Simulation summary

## InMnP in P4/nmm, tetragonal
MACE-MPA-0 (machine-learned potential) results
formation energy per atom: -0.20 eV per atom

## Li5InO4 in P2/m, monoclinic
MS-PBEl results
formation energy per atom: -1.77 eV per atom

## In2B6N5P3 in P3m1, trigonal
PET-OMat-S (machine-learned potential) results
formation energy per atom: -0.02 eV per atom

## Cd6S2Te3Se in Cm, monoclinic
r2SCAN results
formation energy per atom: -0.64 eV per atom

## RhCu2Ag2 in C2/m, monoclinic
MACE-MPA-0 (machine-learned potential) results
formation energy per atom: 0.16 eV per atom

## VGe2W3 in P4/mmm, tetragonal
vdW-DF3-opt2 results
formation energy per atom: 0.21 eV per atom

## In2AlN2P in P3m1, trigonal
PET-OMat-S (machine-learned potential) results
formation energy per atom: -0.22 eV per atom

## MoAlO4 in Cmmm, orthorhombic
LDA results
formation energy per atom: -2.81 eV per atom

## V2CGe in P6_3/mmc, hexagonal
HSE06 results
remark: doubtful: it includes the strain energy of another functional's geometry
formation energy per atom: -0.60 eV per atom

## BaPt2Au3 in Cmmm
optPBE-vdW results
formation energy per atom: -0.55 eV per atom

## Na2ZnGeS3Te in Cm, monoclinic
PBEsol results
formation energy per atom: -0.67 eV per atom

## SrPd2Sn2 in I4/mmm, tetragonal
rev-vdW-DF2 results
formation energy per atom: -0.55 eV per atom

## SiP in R3m, rhombohedral
r2SCAN+D3(BJ) results
formation energy per atom: -0.17 eV per atom
experimental value: SiP (Cmc21): formation enthalpy = -62 kJ/mol (298 K, relative to white phosphorus)

## Mg3Hg2ZnTe6 in P3m1, trigonal
optB88-vdW results
remark: doubtful: it includes the strain energy of another functional's geometry
formation energy per atom: -0.55 eV per atom

## ordered Sn0.5Ge1.5Pb3 in I-4m2, tetragonal
r2SCAN results
formation energy per atom: 0.21 eV per atom

## ordered Cd0.25Hg0.75S in P-43m, cubic
AM05 results
formation energy per atom: -0.36 eV per atom

## Sr2ZnO2Br2 in C2/m, monoclinic
AM05 results
formation energy per atom: -2.37 eV per atom

## TiMo4Al3 in I4/mmm
PBEsol results
formation energy per atom: -0.10 eV per atom

## Sn3Si5 in R3m
HSE06 results
formation energy per atom: 0.21 eV per atom

## B1 CaO
PBEsol results
formation energy per atom: -3.05 eV per atom
experimental value: formation enthalpy = -151.9 kcal/mol (cubic)

## CsLi2F3 in I4/mmm, tetragonal
r2SCAN results
formation energy per atom: -3.01 eV per atom

## Sn3NO4F3 in R3
r2SCAN results
formation energy per atom: -1.38 eV per atom

## Ta4ON in I-4m2, tetragonal
r2SCAN+rVV10 results
remark: doubtful: it includes the strain energy of another functional's geometry
formation energy per atom: -1.16 eV per atom

## MgZn2SSe2 in Immm
r2SCAN results
formation energy per atom: -0.88 eV per atom